According to DFT (r2SCAN), a Ga atom (bonded to 4 O; 3.43 Å from the defect) at interstitial H (charge -1; as H on metal; nearest metals Zn at 1.6 Å, Zn at 1.8 Å, In at 2.9 Å, Zn at 3.0 Å and In at 3.3 Å) in amorphous In-Ga-Zn oxide (In:Ga:Zn = 1:1:4) (remark: such values missed their lab check; a learned potential made the glass; usually not the lowest form at this charge) has a ⁷¹Ga quadrupole coupling C_Q (eQV_zz/h) of -18.0 MHz and a ηQ of 0.08. According to DFT (r2SCAN), V2GaC in P63/mmc (remark: not checked against measurements) has a V s-state weight in the summed PDOS at EF of 1 %, a V p contribution to the projected density of states at the Fermi level of 1 %, a V d-orbital share of the PDOS at EF of 90 %, a Ga p contribution to the projected density of states at the Fermi level of 6 %, a Ga d-orbital share of the PDOS at EF of 1 % and a C p contribution to the projected density of states at the Fermi level of 2 %. According to r2SCAN-D4/SMD//B3LYP-D4, the aqueous cleavage of the Si-B bond of Si(OH)3-BH3⁻ (a cluster model of boron-doped silicon) by HF (3 extra explicit H2O, [etchant] = 1 M, direct route, no adduct) (remark: this method missed its lab check; the change with temperature is unreliable) has a log10 of the Eyring rate constant per bond (s⁻¹) at 80 °C and 1 M etchant of 2.7. According to PBE0-D3(BJ)//ωB97X-D3(BJ), gaseous Hf(vinyl)4 (name: tetravinylhafnium) (remark: not checked against measurements) has an ionisation energy (vertical) of 8.93 eV, an adiabatic ionisation energy to the rearranged cation of 5.32 eV, an electron affinity E(optimized neutral) − E(optimized anion) of 0.55 eV and an E(neutral) − E(anion) at the anion's equilibrium geometry of 0.79 eV. At the hybrid DFT (HSE06) level, a Ge–O defect pair (Ge_Si–O_i) in quartz (SiO2) in P3221 (charge +2, spin 1, about C1 symmetry, nucleus: O with 1 Si at 1.64 Å and 1 Ge at 1.72 Å, 2.61 Å from the atom with the most spin) shows an atomic p spin population ρp (PAW sphere) of 0.014 electrons. At the PBE0-D3(BJ)/SMD//B3LYP-D4 level, the aqueous cleavage of the W-O bond of WO2(OH)-OWO2OH (a cluster model of WO3) by HF2⁻ with NH4⁺ (3 further explicit waters, etchant at 1 mol/L, its parts already together, a path on which the metal first binds the new group) (remark: this method missed its lab check; includes the metal's uptake of water; the metal may hold too few waters; forms with a further bridge, which can be much lower, were left out) shows a ΔGRC relative to isolated reactants (T = 25 °C) of -35.9 kJ mol⁻¹, a free energy of the W–F bond-forming transition state TS1 relative to the isolated reactants at 25 °C of -7.2 kJ mol⁻¹, a ΔG of the first intermediate (bond unbroken, new non-aqua ligand on the metal) vs. separated reactants at 25 °C of -43.2 kJ mol⁻¹, a G(TS2) − G(separated reactants) for the W–F bond-forming and H-transfer step at 25 °C of -33.0 kJ mol⁻¹, a G(INT2) − G(separated reactants) at 25 °C (bond intact, new non-aqua ligand on the metal) of -75.2 kJ mol⁻¹ and a ΔG(separated reactants → W-O cleavage TS3) at 25 °C of -28.0 kJ mol⁻¹. At the r2SCAN-D4//ωB97X-D3(BJ) level, the gas-phase dissociative ionization e⁻ + Si(OMe)2(OEt) → Si(OMe)2 + OEt⁺ (rearranged) + 2 e⁻ (remark: not checked against measurements) shows a thermochemical threshold at 0 K of 9.30 eV. According to ωB97M-V//ωB97X-D3(BJ), gaseous SiH2Br2 (name: dibromosilane) has an energy change on structural relaxation of the cation after vertical ionization of -0.61 eV. According to ωB97M-V//ωB97X-D3(BJ), the gas-phase dissociation GeCl3I → GeCl2I + Cl (remark: not checked against measurements) has a bond dissociation energy (BDE) at 0 K of 3.66 eV. According to HSE06-D3(BJ)//r2SCAN+rVV10, the reaction [C4H10O3P]* + Mo(PhEt)2 → [C4H10O3P]Mo(PhEt)* + PhEt (Mo(PhEt)2 = bis(ethylbenzene)molybdenum) at a full inhibitor layer of butylphosphonic acid (bound by BuPO3H2 + OH* → PC4H10O3* + H2O; 5.4 per nm²), less one molecule per cell, on amorphous Al2O3 with 7.2×10¹⁴ OH/cm² (slab cell with a surface area of 1.11 nm²) (remark: not checked against measurements; from a constrained structure, not a true saddle; one patch of a glass that a learned potential made; the products lie above the transition state; the reference layer relaxed to a lower form; the slab has a lower form) has an ETS relative to the separated reactants of 1.74 eV. According to HSE06-D3(BJ)//r2SCAN+rVV10, the reaction ZnCl2(CO)* + CO(g) → ZnCl2(CO)2* at a top Zn atom (originally bonded to 3 O) on bare wurtzite ZnO(10-10) (1.34 nm² cell) (remark: not checked against measurements; a state may be metastable) has a reaction energy of the ligand's uptake of -0.23 eV. According to detailed balance with unit sticking on rev-vdW-DF2, cyclo[CH2CH2CH2CH2CH2CH2CHCH]* on Ir(211) (remark: this method missed its lab check on binding energies) has a log10 of the desorption rate constant in s⁻¹ at 200 °C of -7.0, a log10 of the desorption rate constant in s⁻¹ at 300 °C of -2.7 and a log10 of the desorption rate constant in s⁻¹ at 400 °C of 0.4. At the r2SCAN + Boltzmann transport with a constant mean free path level, Sc3P2 in Pnma (r2SCAN-relaxed structure, b < a < c) (remark: not checked against measurements) shows an orbital magnetoresistance with the field perpendicular to the current (three-axis average, field × mean free path = 100 T nm) of 1.3 %, an orbital magnetoresistance with the field perpendicular to the current (three-axis average, field × mean free path = 1000 T nm) of 45 %, an orbital Δρ/ρ (B ∥ I, three-axis average, Bℓ = 100 T nm) of 0.52 % and an orbital Δρ/ρ (B ∥ I, three-axis average, Bℓ = 1000 T nm) of 16 %. At the optB88-vdW//rev-vdW-DF2 level, breakdown of SiCl2CH3 already adsorbed on Co/Si-terminated CoSi(100) into CH3* and SiCl2* (remark: the same calculation in rev-vdW-DF2 missed its lab check) shows an Ea from the adsorbed reactant of 1.08 eV. According to PBE0-D3(BJ)/SMD//B3LYP-D4 with no outer waters, the aqueous conversion of [BF(OH)2] (trigonal planar, singlet) to [BF(OH)2(H2O)] (tetrahedral, singlet) (reaction balanced with liquid water) (remark: not checked against measurements) has a standard Gibbs free energy change at 25 °C of 26.3 kJ mol⁻¹. According to LAK + Boltzmann transport with a constant mean free path, Nb5Cu4Si4 in I4/m (relaxed using the r2SCAN functional) (remark: the same calculation in r2SCAN missed its lab check) has a weak-field ordinary Hall coefficient at 295 K with the magnetic field along the a axis of 2.36 ×10⁻¹⁰ m³/C, a normal Hall coefficient at 295 K in a weak magnetic field parallel to c (negative for n-type conduction) of -5.38 ×10⁻¹⁰ m³/C and a 295 K ordinary Hall coeff. (low field, avg. over directions, − for electrons, + for holes) of -0.219 ×10⁻¹⁰ m³/C.